SiGe cluster model GeH(OH)2-SiH3 in the intermediate state of its Ge–Si bond-breaking reaction with HF2⁻ in water, 3 further explicit waters, etchant at 1 mol/L, direct path with no adduct; at this point: with the bond broken and a new group on the center by B3LYP-D4/C-PCM -> length of the Ge–Si bond to the leaving group 4.249 Å, length of the new Ge-F bond 1.784 Å, entering group–reaction centre–leaving group bond angle 72 degrees
first transition structure for scission of the Ge-Si bond of GeH(SiH3)2-SiH3, a molecular model of SiGe, by the F⁻ ion in water, 3 further explicit waters, etchant at 1 mol/L, direct path with no adduct; at this point: Ge-F forms, Ge-O forms and Ge-Si breaks by B3LYP-D4/C-PCM -> length of the Ge–Si bond to the leaving group 3.868 Å, modulus of the imaginary frequency ω_i 58 cm-1
the third transition state in the aqueous cleavage of the Ge-Si bond of GeHF2-SiH3 (a cluster model of SiGe) by F⁻, 3 further explicit waters, etchant at 1 mol/L, associative path; at this point: Ge-Si breaks by B3LYP-D4/C-PCM -> length of the Ge–Si bond to the leaving group 3.453 Å, modulus of the imaginary frequency ω_i 109 cm-1
second transition state in the aqueous oxidation of the Ge-Si bond of Ge(SiH3)(OH)2-SiH3 (a cluster model of SiGe) by ClO⁻, 3 further explicit waters, etchant at 1 mol/L, multistep oxidation; at this point: Ge-O forms, Ge-Si breaks and O-Cl breaks by B3LYP-D4/C-PCM -> length of the Ge–Si bond to the leaving group 2.518 Å, modulus of the imaginary frequency ω_i 240 cm-1, d(Ge–O) of the forming bond 2.648 Å, angle of the bond being formed to the leaving-group bond 42 degrees
second transition state in the aqueous oxidation of the Ge-Si bond of GeH(GeH3)2-SiH3 (a cluster model of SiGe) by HO2⁻, 3 further explicit waters, etchant at 1 mol/L, multistep oxidation; at this point: Ge-Si breaks by B3LYP-D4/C-PCM (remark: the vibrations don't confirm a saddle) -> length of the Ge–Si bond to the leaving group 3.122 Å, modulus of the imaginary frequency ω_i 28 cm-1
second TS of hydrolytic Ge–Si bond scission by H2O in aqueous Ge(OH)2F-SiH3 (a molecular model of SiGe), 3 further explicit waters, in pure water, associative path; at this point: Ge-Si breaks by B3LYP-D4/C-PCM -> length of the Ge–Si bond to the leaving group 3.579 Å, modulus of the imaginary frequency ω_i 82 cm-1
second transition state in the aqueous oxidation of the Ge-Si bond of Ge(SiH3)2F-SiH3 (a cluster model of SiGe) by H2O2, 3 further explicit waters, etchant at 1 mol/L, multistep oxidation; at this point: Ge-O forms, Ge-Si breaks, O-O breaks and 2 H transfers by B3LYP-D4/C-PCM -> length of the Ge–Si bond to the leaving group 2.567 Å, modulus of the imaginary frequency ω_i 126 cm-1, d(Ge–O) of the forming bond 2.760 Å, angle of the bond being formed to the leaving-group bond 39 degrees
first transition state in the aqueous cleavage of the Ge-Si bond of Ge(OSiH3)(SiH3)2-SiH3 (a cluster model of SiGe under its native oxide) by HF2⁻, 3 further explicit waters, etchant at 1 mol/L, associative path; at this point: Ge-F forms and 2 H transfers by B3LYP-D4/C-PCM -> length of the Ge–Si bond to the leaving group 2.389 Å, modulus of the imaginary frequency ω_i 186 cm-1, d(Ge–F) of the forming bond 2.582 Å, angle of the bond being formed to the leaving-group bond 75 degrees
first transition state in the aqueous oxidation of the Ge-Si bond of Ge(OH)3-SiH3 (a cluster model of SiGe) by HO2⁻, 3 further explicit waters, etchant at 1 mol/L, multistep oxidation; at this point: Si-O forms by B3LYP-D4/C-PCM -> length of the Ge–Si bond to the leaving group 2.387 Å, modulus of the imaginary frequency ω_i 70 cm-1
second TS of hydrolytic Ge–Si bond scission by H2O in aqueous GeH(GeH3)(SiH3)-SiH3 (a molecular model of SiGe), 3 further explicit waters, in pure water, direct path with no adduct; at this point: 2 H transfers by B3LYP-D4/C-PCM -> length of the Ge–Si bond to the leaving group 4.323 Å, modulus of the imaginary frequency ω_i 640 cm-1
the first transition state in the aqueous oxidation of the Ge-Si bond of Ge(GeH3)(SiH3)(OH)-SiH3 (a cluster model of SiGe) by HO2⁻, 3 further explicit waters, etchant at 1 mol/L, multistep oxidation; at this point: Si-O forms by B3LYP-D4/C-PCM -> length of the Ge–Si bond to the leaving group 2.403 Å, modulus of the imaginary frequency ω_i 35 cm-1
the first intermediate in the aqueous oxidation of the Ge-Si bond of Ge(SiH3)(OH)2-SiH3 (a cluster model of SiGe) by H2O2 with NH3, 3 further explicit waters, etchant at 1 mol/L, its parts already together, multistep oxidation; at this point: with the bond whole by B3LYP-D4/C-PCM -> length of the Ge–Si bond to the leaving group 2.776 Å
second intermediate in the aqueous cleavage of the Ge-Si bond of Ge(SiH3)(OH)2-SiH3 (a cluster model of SiGe) by water (helped by F⁻), 3 further explicit waters, etchant at 1 mol/L, associative path; at this point: with the bond broken and a new group on the center by B3LYP-D4/C-PCM -> length of the Ge–Si bond to the leaving group 4.147 Å
aqueous species Ge(SiH3)2F–SiH3, before any attack on the bond shown by the dash by B3LYP-D4/C-PCM -> length of the Ge–Si bond to the leaving group 2.404 Å
intermediate in the aqueous cleavage of the Ge-Si bond of GeH2(SiH3)-SiH3 (a cluster model of SiGe) by water (helped by ethylenediamine), 3 further explicit waters, etchant at 1 mol/L, direct path with no adduct; at this point: with the bond broken and a new group on the center by B3LYP-D4/C-PCM -> length of the Ge–Si bond to the leaving group 4.217 Å, length of the new Ge-O bond 1.837 Å, entering group–reaction centre–leaving group bond angle 47 degrees
aqueous species Ge(SiH3)F2–SiH3, before any attack on the bond shown by the dash by B3LYP-D4/C-PCM -> length of the Ge–Si bond to the leaving group 2.411 Å